Crystal	Space group	Method	Result
SrMgIn	P4/nmm	r2SCAN	interband ε2 (3 eV) 9.6; interband ε2 (5 eV) 2.8
LaMgPd4Sn2	R-3m	r2SCAN	interband ε2 (3 eV) 7.6; interband ε2 (5 eV) 6.8
Pd3Pt2Al	Cmmm	r2SCAN	interband ε2 (3 eV) 11; interband ε2 (5 eV) 4.8
Hf2SbSe2	R-3m	r2SCAN+rVV10	interband ε2 (3 eV) 9.5; interband ε2 (5 eV) 9.7
Sr2Ir4Sn3Sb	P-4m2	r2SCAN	interband ε2 (0.5 eV) 61; interband ε2 (0.75 eV) 38; interband ε2 (1 eV) 37; interband ε2 (1.25 eV) 37; interband ε2 (1.5 eV) 27; interband ε2 (2 eV) 13
SrMg2Cu4	I4/mcm	r2SCAN	interband ε2 (3 eV) 7.4; interband ε2 (5 eV) 3.4
HoPtGa	Pnma	r2SCAN	interband ε2 (3 eV) 11; interband ε2 (5 eV) 7.6
Ca5Zn4Al	P4/mmm	r2SCAN	interband ε2 (0.5 eV) 42; interband ε2 (0.75 eV) 17; interband ε2 (1 eV) 8.2; interband ε2 (1.25 eV) 5.7; interband ε2 (1.5 eV) 5.1; interband ε2 (2 eV) 11
La2Ag3Au2	C2/m	r2SCAN	interband ε2 (3 eV) 8.1; interband ε2 (5 eV) 6.8
SmRh2Ge2	I4/mmm	r2SCAN	interband ε2 (0.5 eV) 49; interband ε2 (0.75 eV) 36; interband ε2 (1 eV) 30; interband ε2 (1.25 eV) 23; interband ε2 (1.5 eV) 19; interband ε2 (2 eV) 15
HfTiMn2	P4/mmm	r2SCAN	interband ε2 (0.5 eV) 36; interband ε2 (0.75 eV) 21; interband ε2 (1 eV) 16; interband ε2 (1.25 eV) 9.6; interband ε2 (1.5 eV) 7.2; interband ε2 (2 eV) 8.4
LaAgIn2	Cmcm	r2SCAN	interband ε2 (0.5 eV) 29; interband ε2 (0.75 eV) 41; interband ε2 (1 eV) 33; interband ε2 (1.25 eV) 32; interband ε2 (1.5 eV) 32; interband ε2 (2 eV) 24
La3RhGa	C2/m	r2SCAN	interband ε2 (0.5 eV) 75; interband ε2 (0.75 eV) 49; interband ε2 (1 eV) 34; interband ε2 (1.25 eV) 29; interband ε2 (1.5 eV) 28; interband ε2 (2 eV) 21
Ti4CrCo3	P4/mmm	r2SCAN	interband ε2 (3 eV) 27; interband ε2 (5 eV) 8.7
SrCo2Al9	P6/mmm	r2SCAN	interband ε2 (3 eV) 21; interband ε2 (5 eV) 6.8
Y2Pd5Ag	I4/mmm	r2SCAN	interband ε2 (3 eV) 17; interband ε2 (5 eV) 8.9